DFT results

aluminum monotelluride (space group P63/mmc, hexagonal) by AMSET without the carriers' screening of phonons (r2SCAN's bands fitted to HSE06's, with spin-orbit coupling) => mobility of holes at 600 K by AMSET 25 cm²/(V s), peak power factor with holes at 600 K by AMSET 10.5 μW/(cm K²), Seebeck coefficient with 10¹⁹ holes per cm³ at 600 K by AMSET 400 μV/K, peak figure of merit with holes at 600 K for an assumed lattice 0.48, mobility of holes at 600 K by AMSET along the second-best axis 9 cm²/(V s), rate at which polar phonons scatter holes in the pure crystal at 600 K 81.6 per ps
Al5As3Se3 (space group Pmm2, orthorhombic) by r²SCAN => density 3.74 g/cm³, energy above competing phases 6 meV/atom, cohesive energy 3.90 eV/atom
BiPt2Te3 (space group P3m1, trigonal) by r2SCAN+rVV10 => bulk modulus 60 GPa
Ho3N2 (space group R-3m, rhombohedral), treated as non-magnetic by r²SCAN => formation energy -1.57 eV/atom